Calculated properties

K2AuTaS4 (Fddd) by r2SCAN+rVV10 -> a-axis hole mass mh,a 0.92 m_e, hole eff. mass (b direction) 1.6 m_e, hole effective mass along [001] 2.5 m_e
La4AuSe3 (P2/c) by r2SCAN+rVV10 -> distance between the nearest lanthanum and selenium atoms 3.04 angstrom, distance between the nearest lanthanum and gold atoms 3.06 angstrom
ScHfSb2 (R-3m) by r2SCAN meta-GGA -> Sc 3d partial density of states at the Fermi level per eV per Sc atom 0.60, Hf 5d partial density of states at the Fermi level per eV per Hf atom 1.03, Sb 5s partial density of states at the Fermi level per eV per Sb atom 0.007, Sb 5p partial density of states at the Fermi level per eV per Sb atom 0.11
MgZr6Zn5 (Immm) by r2SCAN meta-GGA -> E_f -0.24 eV/atom
Cs4RbNp3O12 (Immm) by r2SCAN meta-GGA -> E_f -2.66 eV/atom
RbLi(NH2)2 (Pnma) by r2SCAN+rVV10 -> bandgap pressure coefficient αP 160 meV/GPa, computed band-gap deformation potential dE_g/d ln V -3.96 eV, computed dE_g^dir/d ln V -3.96 eV, modulus of hydrostatic compression 24.8 GPa
Ag2Mg(CO3)2 (C2/m) by r2SCAN meta-GGA -> average net Bader charge per Ag atom 0.73 e, average net Bader charge per Mg atom 1.79 e, average net Bader charge per C atom 2.37 e, average net Bader charge per O atom -1.33 e
Y4MgAg3 (Pmmm) by r2SCAN meta-GGA -> unscreened free-carrier plasma energy ħω_p 3.49 eV, smallest principal value of unscreened ħω_p 3.13 eV, ħω of the lowest plasmon 11.21 eV, Q_LSP (−ε′/ε″) at 633 nm 0.30, opaque-surface solar absorptance α_sol 41 %, visible transmittance T_vis at a film thickness of 10 nm 41 %
MgNbOsGa (F-43m) by r2SCAN meta-GGA -> energy offset between the first and second valence bands 0.00 eV
Mn2ZnGe (P4/mmm) by r2SCAN meta-GGA -> imaginary part of the dielectric constant due to interband transitions at 0.5 eV 46, imaginary part of the dielectric constant due to interband transitions at 0.75 eV 32, imaginary part of the dielectric constant due to interband transitions at 1 eV 41, imaginary part of the dielectric constant due to interband transitions at 1.25 eV 34, imaginary part of the dielectric constant due to interband transitions at 1.5 eV 22, imaginary part of the dielectric constant due to interband transitions at 2 eV 19
Ra3V2S8 (R-3m) by r2SCAN+rVV10 -> energy offset between the first and second valence bands 0.00 eV
CaPd4Ga8 (I4/mmm) by r2SCAN meta-GGA -> optical dielectric constant (real part, 633 nm) -4.5, imaginary part of the dielectric function at 633 nm 25
CsP5 (Pmc21) by r2SCAN+rVV10 -> single-crystal elastic constant C44 12.8 GPa, single-crystal elastic constant C55 14.2 GPa, single-crystal elastic constant C66 10.3 GPa
Ti4RhIn3 (P4/mmm) by r2SCAN meta-GGA -> number of electrons in occupied 5p states per In atom 2.5, occupied In 5p band centre relative to EF -3.17 eV
NaBrO2·3H2O (P-1) by r2SCAN+rVV10 -> volume 10.1 A^3/atom
CdAlRhS4 (P4122) by r2SCAN meta-GGA -> energy above the ground-state hull 0.0 meV per atom, cohesive energy of the solid 4.07 eV/atom, crystal density 4.60 g/cm3
LaZrSbO6 (P-31c) by r2SCAN meta-GGA -> bandgap pressure coefficient αP 32.3 meV/GPa, computed band-gap deformation potential dE_g/d ln V -4.19 eV, computed dE_g^dir/d ln V -3.77 eV, modulus of hydrostatic compression 130 GPa
KLi6SbO6 (R-3m) by r2SCAN meta-GGA -> electron band mass 0.53 m_e
Pd5PtIn2 (Pbam) by r2SCAN meta-GGA -> ωp 4.57 eV, Fermi-surface rms average of vF 4.17 ×10⁵ m/s, product of resistivity and mean free path 11.6 ×10⁻¹⁶ Ω m², minimum plasma frequency 4.47 eV, maximum Drude plasma frequency 4.69 eV, resistivity scaling figure of merit ρλ for the best axis 11.3 ×10⁻¹⁶ Ω m²
Cs4TlCa3F12 (Im-3m) by r2SCAN meta-GGA -> average net Bader charge per Cs atom 0.91 e, average net Bader charge per Tl atom 1.39 e, average net Bader charge per Ca atom 1.67 e, average net Bader charge per F atom -0.84 e
ZrIn2 (Pnma) by r2SCAN meta-GGA -> imaginary part of the dielectric constant due to interband transitions at 3 eV 19, imaginary part of the dielectric constant due to interband transitions at 5 eV 11
SrPdIn3 (I4mm) by r2SCAN meta-GGA -> average net Bader charge per Sr atom 1.41 e, average net Bader charge per Pd atom -1.03 e, average net Bader charge per In atom -0.13 e
Y2Au3Al (Fmmm) by r2SCAN meta-GGA -> optical dielectric constant (real part, 633 nm) -6.4, imaginary part of the dielectric function at 633 nm 12
LaY4Sc (C2/m) by r2SCAN meta-GGA -> Y–Y nearest-neighbor distance 3.53 angstrom, distance between the nearest yttrium and scandium atoms 3.57 angstrom, distance between the nearest lanthanum and scandium atoms 3.58 angstrom
CmPtAs (P-6m2) by r2SCAN meta-GGA -> local magnetic moment on Cm 6.90 Bohr magnetons, local magnetic moment on As -0.04 Bohr magnetons
MoMn2P (Cmcm) by r2SCAN meta-GGA -> ρλ product along the least favorable axis 53.1 ×10⁻¹⁶ Ω m²
NaTlIn2Br4 (P2/m) by r2SCAN+rVV10 -> electron mass 7° off the [101] direction 0.39 m_e, electron mass 6° off the [10−1] direction 0.41 m_e, effective electron mass in the b direction 0.42 m_e
Al2Se3 (P21/c) by HSE06 hybrid DFT -> computed bandgap energy 3.47 eV; vs observed: Al2Se3 (wurtzite, P63mc): band gap = 3.1 eV (298 K)
Y2AgAl3 (Cm) by r2SCAN meta-GGA -> average Bader volume of Y 17.0 Å^3, average Bader volume of Ag 28.8 Å^3, average Bader volume of Al 21.8 Å^3
Hg2PCl2 (C2/m) by HSE06 hybrid DFT -> computed smallest direct gap 3.22 eV, computed band gap with SOC 2.53 eV, computed direct band gap with SOC 3.20 eV
TiCoIrGe (I-4m2) by r2SCAN meta-GGA -> EFG tensor eigenvalue Vzz for Ti -2.28 ×10²¹ V/m², (Vxx − Vyy)/Vzz at the Ti site 0.00, Ti quadrupolar coupling constant CQ (absolute value) 13.6 MHz, highest pure quadrupole resonance frequency of titanium 2.91 MHz, EFG tensor eigenvalue Vzz for Co -5.15 ×10²¹ V/m², (Vxx − Vyy)/Vzz at the Co site 0.00
NaLi2BP2O8 (P-1) by r2SCAN meta-GGA -> average net Bader charge per Na atom 0.90 e, average net Bader charge per Li atom 0.91 e, average net Bader charge per B atom 2.46 e, average net Bader charge per P atom 3.89 e, average net Bader charge per O atom -1.62 e